Computed values

a-In-Ga-O (cation ratio In:Ga = 2:1), In atom (bonded to 5 O; 2.32 Å from the defect) at an O vacancy with one H 4.3 Å away (charge -1; as H on metal; the missing O was bonded to 2 In and 1 Ga; the metals nearest to the vacant site are In at 1.8 Å, In at 2.0 Å, In at 2.2 Å, In at 2.3 Å and In at 3.8 Å) | HSE06 on r2SCAN geometries (remark: such values missed their lab check, which had only other elements; a learned potential made the glass; it may ionize in a larger cell; metals trap two of the electrons, and in HSE06 such forms are almost never as stable as charge +1) | C_Q (e²qQ/h) of ¹¹⁵In 205 MHz
amorphous In-Zn oxide (In:Zn = 5:1), In atom (bonded to 5 O; 2.58 Å from the defect) at interstitial H (charge +1; as a hydroxyl; nearest metals In at 2.6 Å, In at 2.7 Å, In at 2.8 Å, In at 2.9 Å and In at 3.1 Å) | HSE06 on r2SCAN geometries (remark: such values missed their lab check, which had only other elements; a learned potential made the glass) | C_Q (e²qQ/h) of ¹¹⁵In -211 MHz
a-In–Ga–Zn–O with cation ratio In:Ga:Zn = 3:1:1, In atom (neighbours O at 2.15, 2.28, 2.29, 2.29 and 2.35 Å; H at 1.73 Å; nearest metal Ga at 3.16 Å; 1.73 Å from the defect) at interstitial H (charge -1; as H on metal; nearest metals In at 1.7 Å, Ga at 2.4 Å, Ga at 2.9 Å, In at 2.9 Å and In at 3.2 Å) | r2SCAN (remark: such values missed their lab check, which had only other elements; a learned potential made the glass; usually not the lowest form at this charge) | C_Q (e²qQ/h) of ¹¹⁵In -323 MHz | EFG asymmetry parameter η 0.20
a-In-Zn-O (cation ratio In:Zn = 2:1), In atom (with a share of the trapped electrons; neighbours O at 2.12, 2.15, 2.18 and 2.22 Å; nearest metal In at 2.78 Å; 1.96 Å from the defect) at an O vacancy (charge 0; the missing O was bonded to 3 In; nearest metals In at 1.9 Å, In at 2.0 Å, In at 2.5 Å, Zn at 3.0 Å and Zn at 3.1 Å) | r2SCAN (remark: such values missed their lab check, which had only other elements; a learned potential made the glass) | C_Q (e²qQ/h) of ¹¹⁵In -147 MHz | EFG asymmetry parameter η 0.49